1. ordered TiSSe0.5Te0.5 (Cm, monoclinic): r2SCAN+rVV10 density 4.557 g/cm³, mean distance to the nearest neighbour 2.493 Å, lattice constant a 13.80 Å, lattice constant b 3.513 Å, lattice constant c 6.122 Å, β of the conventional cell 115.8 °